DFT results

According to r2SCAN on r2SCAN+rVV10 geometries, a surface Zr atom (bonded to 6 O and H; 0.8 Å below the adsorbate-free surface's top heavy atom; one of 2 alike) beside reacted trisilylamine (split into SiH3 (on O) and H6NSi2 (on Zr)) on bare monoclinic ZrO2(-111) (coverage 0.75 per nm²) (remark: other products may be lower) has a ground-state Bader charge of Zr of 2.62 e, an atoms-in-molecules (AIM) charge on Zr with the core vacancy present and its charge counted of 2.66 e and a range of initial-state Zr 3d5/2 core-level shifts among like atoms (max − min) of 0.31 eV.